Compound, Space group, System, Method, Remark, Result
tetragonal MgGeO2, P4/nmm, -, r²SCAN+rVV10, doubtful, hole mass (harmonic mean over directions) 1.136 m_e
cubic BaSrTi2O6, Fm-3m, "+3% strain along the [111] axis, no transverse cell relaxation", PBEsol, -, mean electron effective mass 0.57 m_e
tetragonal Pb2AlTaO6, P4/mmm, -, LAK, doubtful, mean electron effective mass 0.47 m_e
Ti4CdAlC2, P-6m2, -0.8% biaxial strain in the (10-10) plane, PET-OMAD-S (machine-learned potential), -, "energy relative to the unstrained cell 1.524 meV/atom; mean in-plane stress, positive in tension -2.168 GPa"